Computed values

HSE gives substitutional Cd on the Ag site (Cd_Ag) in silver nitrate [P21212] (1-in-8 replacement) a calculated largest gap near EF of 3.384 eV and a calculated electronic gap between occupied and empty levels of 0.000 eV.